{"compound": "Pnma GeS(100) on R-3c Ga2O3(0001)", "method": "r2SCAN+rVV10", "work of separation [J/m²]": 0.709, "shortest distance across [Å]": 1.95, "interface dipole [eV]": -0.209}
{"compound": "SrMg₂As₂(101̄1) grown on cubic GeTe(100)", "method": "r2SCAN+rVV10", "work of separation [J/m²]": 0.708, "shortest distance across [Å]": 2.66, "interface dipole [eV]": -1.16}
{"compound": "I4/mmm MoSi2(110) on P63/mmc MoSe2(0001)", "method": "r2SCAN+rVV10", "remark": "this method failed a lab check: work of separation", "work of separation [J/m²]": 0.664}
{"compound": "R-3m PtTe(0001) on Pm-3m CoAl(111)", "method": "r2SCAN+rVV10", "work of separation [J/m²]": 2.77, "shortest distance across [Å]": 2.60, "contact potential [eV]": 0.309}